Simulation summary

With DFT-HSE06, we obtain for Li3TaS4 [P-43m] a net moment of 0.00 μB/atom.
Calculations on RaS2O7 [C2/c] with r2SCAN+rVV10 yield a net moment of 0.00 μB/atom.
With r2SCAN+rVV10, we obtain for AuTeTl [No. 51] a net moment of 0.00 μB/atom.
With DFT-PBEsol, we obtain for CoSe [No. 129] a net moment of 0.00 μB/atom.
Calculations on MnNNb [No. 129] with DFT-r2SCAN yield a net moment of 0.00 μB/atom.
With DFT-r2SCAN, we obtain for La4O8S2 [No. 5] a net moment of 0.00 μB/atom.
With DFT-r2SCAN, we obtain for AgCs2F6Ir [No. 225] a net moment of 0.00 μB/atom.
Calculations on LuMgScSe4 [No. 74] with DFT-r2SCAN yield a net moment of 0.00 μB/atom.
With DFT-PBE, we obtain for Zr2Cu8Be9 [R-3m] a net moment of 0.00 μB/atom.
With DFT-PBE, we obtain for SrRuP [P213] a net moment of 0.00 μB/atom.
Calculations on CuMn4AsTe3 [P2221] with r2SCAN+rVV10 yield a net moment of 0.00 μB/atom.
Calculations on BCo [No. 191] with DFT-r2SCAN yield a net moment of 0.69 μB/atom.
With DFT-r2SCAN, we obtain for ScPt4AuGe [P4/mmm] a net moment of 0.00 μB/atom.
With r2SCAN+rVV10, we obtain for Br6InK2Lu [No. 7] a net moment of 0.00 μB/atom.
Calculations on As2Li3Ni [No. 224] with DFT-PBE yield a net moment of 0.00 μB/atom.
With DFT-r2SCAN, we obtain for Cs5Pt4Tl [I4mm] a net moment of 0.00 μB/atom.
Calculations on CaCd4Mn2O8 [Immm] with DFT-r2SCAN yield a net moment of 0.00 μB/atom.
Calculations on CsInS6Sn2 [No. 12] with DFT-PBE yield a net moment of 0.00 μB/atom.
With DFT-PBE, we obtain for CsPdSb [P4/nmm] a net moment of 0.00 μB/atom.
Calculations on C4CoN3 [No. 12] with r2SCAN+rVV10 yield a net moment of 0.00 μB/atom.
Calculations on Cs3Ag3Bi2 [R-3m] with r2SCAN+rVV10 yield a net moment of 0.00 μB/atom.
With DFT-r2SCAN, we obtain for F6IrV [No. 225] (remark: the magnetic order is undecided) a net moment of 0.25 μB/atom.
With DFT-r2SCAN, we obtain for Ga2Ni2S5 [No. 164] a net moment of 0.00 μB/atom.
Calculations on AsO4Tl3 [No. 215] with DFT-r2SCAN yield a net moment of 0.00 μB/atom.